Calculated properties

We ran MACE-MPA-0 (machine-learned potential) on Sr5TaSb3O15 (P3m1) (remark: doubtful: the cell and its end members may not have kept one structure) and found that its alloy formation enthalpy from the P-3m1 parent compounds Sr5Ta4O15 and Sr5Sb4O15 is -2.523 meV atom⁻¹.